With PBE, we obtain for Fe2MnNi [P2/m] (remark: not the ground state) a mean distance from the Mn site to its 12 nearest neighbours of 2.486 Å. Calculations on monoclinic MnNi<sub>2</sub>Co [P2/m] with PBEsol yield a mean distance from the Mn site to its 12 nearest neighbours of 2.471 Å.